Calculated properties

ScBi₂FeO₆ [R3, rhombohedral], ε = +1.5% along [0001], all other strain components zero | PBEsol (remark: not the ground state) | max. atomic spin moment ms 3.682 Bohr magnetons | strain energy Es 1.184 meV/atom | uniaxial tensile stress (negative in compression) 1.954 GPa